- VW3 (P4/mmm): hybrid DFT (HSE06) formation energy -0.09 eV/atom
- CsKTl2Pb2 (P4mm): DFT (r2SCAN) lowest optical phonon at the zone centre (negative if imaginary) 32.23 cm⁻¹
- CrGeS2 (R-3m): hybrid DFT (HSE06) (remark: not the ground state) density of states within about 0.2 eV of the Fermi level 0.192 states/eV per atom, spin polarisation near the Fermi level 24.46 %, largest spin moment on one atom 2.911 μB
- HgZnSe2 (P3m1): DFT (r2SCAN) (remark: without LO-TO splitting) highest zone-center phonon frequency 223 cm-1
- Ni2PdCo (R3m), +1.2% biaxial strain in the (0001) plane: PET-OMat-S (machine-learned potential) lowest optical phonon at the zone centre (negative if imaginary) 78.25 cm⁻¹
- Na2AlGaSe4 (I-42m): SevenNet-l3i5+D3(BJ) (machine-learned potential) volume 22.0 Å³/atom
- RuNbTa (Fmm2): r2SCAN+D3(BJ)+SOC density of states within about 0.4 eV of the Fermi level 0.804 states/eV per atom, energy of mixing from Ta2Ru and Nb2Ru in the I4/mmm structure -1.568 meV/atom
- Al3RhSc3Si2 (P-62m): DFT (PBEsol) (remark: without LO-TO splitting) highest zone-center phonon frequency 387 cm-1